When Mg4H3F5 (space group No. 44) is calculated with PBEsol, the average nearest-neighbor distance around H (CN = 3) is 1.955 Å.